DFT results

oxygen on a monolayer of Al on Pt on Re(0001) at -2.5% strain
functional: PET-MAD (a learned potential)
O adatom adsorption energy (1/4 ML): -5.30 eV
differential Ead of O (θ from 1/4 to 1/2 ML): -5.75 eV
differential adsorption energy of oxygen on going from 1/2 to 1 monolayer: -6.20 eV
perpendicular stretch frequency ν⊥ of O adatoms at 1/4 ML: 479 cm⁻¹

O* on strained Al(111) (ε = -2.5%)
functional: PET-MAD (a learned potential)
O adatom adsorption energy (1/4 ML): -5.39 eV
differential Ead of O (θ from 1/4 to 1/2 ML): -5.52 eV
differential adsorption energy of oxygen on going from 1/2 to 1 monolayer: -5.81 eV
perpendicular stretch frequency ν⊥ of O adatoms at 1/4 ML: 422 cm⁻¹

O* on strained Hf(0001) (ε = -4%)
functional: r²SCAN (VASP, four layers)
O adatom adsorption energy (1/4 ML): -6.37 eV
Φ(1/4 ML) − Φ(clean): -0.31 eV

oxygen on Nb(110) at +3% strain
functional: BEEF-vdW (VASP)
O adatom adsorption energy (1/4 ML): -4.96 eV
Φ(1/4 ML) − Φ(clean): -0.12 eV
perpendicular stretch frequency ν⊥ of O adatoms at 1/4 ML: 448 cm⁻¹

O on Cu(111)
functional: BEEF-vdW (Quantum ESPRESSO)
O adatom adsorption energy (1/4 ML): -1.44 eV
differential Ead of O (θ from 1/4 to 1/2 ML): -0.135 eV
Φ(1/4 ML) − Φ(clean): 1.04 eV

O on Ru(0001)
functional: BEEF-vdW (Quantum ESPRESSO)
O adatom adsorption energy (1/4 ML): -2.74 eV
Φ(1/4 ML) − Φ(clean): 0.34 eV
perpendicular stretch frequency ν⊥ of O adatoms at 1/4 ML: 472 cm⁻¹

O* on the Os(0001)-supported Rh monolayer
functional: PET-MAD (a learned potential)
O adatom adsorption energy (1/4 ML): -2.76 eV
differential Ead of O (θ from 1/4 to 1/2 ML): -2.28 eV
differential adsorption energy of oxygen on going from 1/2 to 1 monolayer: -1.27 eV
perpendicular stretch frequency ν⊥ of O adatoms at 1/4 ML: 462 cm⁻¹

atomic oxygen on a Tc monolayer on W/Tc(0001) at a strain of +7.5%
functional: r²SCAN (VASP, four layers)
O adatom adsorption energy (1/4 ML): -4.18 eV
differential Ead of O (θ from 1/4 to 1/2 ML): -3.97 eV
differential adsorption energy of oxygen on going from 1/2 to 1 monolayer: -2.80 eV
Φ(1/4 ML) − Φ(clean): 0.14 eV
perpendicular stretch frequency ν⊥ of O adatoms at 1/4 ML: 456 cm⁻¹

O* on the Os(0001)-supported Au monolayer
functional: PET-MAD (a learned potential)
O adatom adsorption energy (1/4 ML): -0.671 eV
differential Ead of O (θ from 1/4 to 1/2 ML): 0.35 eV
differential adsorption energy of oxygen on going from 1/2 to 1 monolayer: 1.25 eV
perpendicular stretch frequency ν⊥ of O adatoms at 1/4 ML: 431 cm⁻¹

O adlayer on a monolayer Mo film atop Au on the Ag(111) substrate
functional: the mean of r²SCAN and BEEF-vdW
O adatom adsorption energy (1/4 ML): -4.65 eV
Φ(1/4 ML) − Φ(clean): -0.39 eV
ΔE for exchanging the top two layers in the presence of oxygen: 1.7 eV per atom

oxygen on Rh(111) at +0.6% strain
functional: the mean of r²SCAN and BEEF-vdW
O adatom adsorption energy (1/4 ML): -1.95 eV
differential Ead of O (θ from 1/4 to 1/2 ML): -1.59 eV
differential adsorption energy of oxygen on going from 1/2 to 1 monolayer: -0.759 eV
Φ(1/4 ML) − Φ(clean): 0.58 eV
perpendicular stretch frequency ν⊥ of O adatoms at 1/4 ML: 458 cm⁻¹
ΔE for exchanging the top two layers in the presence of oxygen: 0.00 eV per atom

O* on Ir_ML/Pt/Ir(111)
functional: BEEF-vdW (VASP, free layers: 2, k points: 12, layers: 4)
O adatom adsorption energy (1/4 ML): -1.81 eV
differential Ead of O (θ from 1/4 to 1/2 ML): -1.37 eV
differential adsorption energy of oxygen on going from 1/2 to 1 monolayer: -0.304 eV
Φ(1/4 ML) − Φ(clean): 0.21 eV
perpendicular stretch frequency ν⊥ of O adatoms at 1/4 ML: 493 cm⁻¹

O* on strained Pd(111) (ε = -3%)
functional: HSE06 (VASP)
O adatom adsorption energy (1/4 ML): -0.782 eV
differential Ead of O (θ from 1/4 to 1/2 ML): -0.146 eV
differential adsorption energy of oxygen on going from 1/2 to 1 monolayer: 1.60 eV
Φ(1/4 ML) − Φ(clean): 0.52 eV

oxygen on a monolayer of Ti on Rh on Ir(111) at +3.5% strain
functional: PET-MAD (a learned potential)
O adatom adsorption energy (1/4 ML): -6.61 eV
differential Ead of O (θ from 1/4 to 1/2 ML): -6.49 eV
differential adsorption energy of oxygen on going from 1/2 to 1 monolayer: -6.00 eV
perpendicular stretch frequency ν⊥ of O adatoms at 1/4 ML: 532 cm⁻¹

O* on strained Pt(111) (ε = +1%)
functional: BEEF-vdW (Quantum ESPRESSO)
O adatom adsorption energy (1/4 ML): -1.14 eV
differential Ead of O (θ from 1/4 to 1/2 ML): -0.658 eV
Φ(1/4 ML) − Φ(clean): 0.20 eV
perpendicular stretch frequency ν⊥ of O adatoms at 1/4 ML: 415 cm⁻¹

oxygen adsorbed on a V bilayer on Fe(110) at a strain of -0.8%
functional: BEEF-vdW (VASP)
O adatom adsorption energy (1/4 ML): -4.80 eV
differential Ead of O (θ from 1/4 to 1/2 ML): -3.78 eV
differential adsorption energy of oxygen on going from 1/2 to 1 monolayer: -2.75 eV

O* on strained Ir(111) (ε = +6%)
functional: r²SCAN (our DFT code)
O adatom adsorption energy (1/4 ML): -2.30 eV
Φ(1/4 ML) − Φ(clean): -0.078 eV
perpendicular stretch frequency ν⊥ of O adatoms at 1/4 ML: 375 cm⁻¹

O on Cr(110)
functional: the mean of r²SCAN and BEEF-vdW
O adatom adsorption energy (1/4 ML): -4.53 eV
differential Ead of O (θ from 1/4 to 1/2 ML): -3.77 eV
differential adsorption energy of oxygen on going from 1/2 to 1 monolayer: -2.82 eV
Φ(1/4 ML) − Φ(clean): 0.059 eV
perpendicular stretch frequency ν⊥ of O adatoms at 1/4 ML: 527 cm⁻¹
ΔE for exchanging the top two layers in the presence of oxygen: 0.00 eV per atom

atomic oxygen on the Pt monolayer supported on Pd/Nb(110) at a strain of +2%
functional: PET-MAD (a learned potential)
O adatom adsorption energy (1/4 ML): -2.83 eV
differential Ead of O (θ from 1/4 to 1/2 ML): -2.06 eV
differential adsorption energy of oxygen on going from 1/2 to 1 monolayer: -0.992 eV
perpendicular stretch frequency ν⊥ of O adatoms at 1/4 ML: 341 cm⁻¹

atomic oxygen on a Ni monolayer on Cu/Ni(111) at a strain of +2%
functional: PET-MAD (a learned potential)
O adatom adsorption energy (1/4 ML): -3.84 eV
differential Ead of O (θ from 1/4 to 1/2 ML): -2.80 eV
differential adsorption energy of oxygen on going from 1/2 to 1 monolayer: -1.08 eV
perpendicular stretch frequency ν⊥ of O adatoms at 1/4 ML: 528 cm⁻¹

chemisorbed O on 1 ML of V on Rh-covered Ti(0001) strained by +1%
functional: PET-MAD (a learned potential)
O adatom adsorption energy (1/4 ML): -6.67 eV
differential Ead of O (θ from 1/4 to 1/2 ML): -6.46 eV
differential adsorption energy of oxygen on going from 1/2 to 1 monolayer: -5.63 eV
perpendicular stretch frequency ν⊥ of O adatoms at 1/4 ML: 404 cm⁻¹

oxygen on Zr(0001) at +2% strain
functional: PET-MAD (a learned potential)
O adatom adsorption energy (1/4 ML): -7.21 eV
differential Ead of O (θ from 1/4 to 1/2 ML): -6.86 eV
differential adsorption energy of oxygen on going from 1/2 to 1 monolayer: -6.68 eV
perpendicular stretch frequency ν⊥ of O adatoms at 1/4 ML: 448 cm⁻¹

oxygen on Ag(111) at +1% strain
functional: the mean of r²SCAN and BEEF-vdW
O adatom adsorption energy (1/4 ML): -0.398 eV
Φ(1/4 ML) − Φ(clean): 1.2 eV
ΔE for exchanging the top two layers in the presence of oxygen: 0.00 eV per atom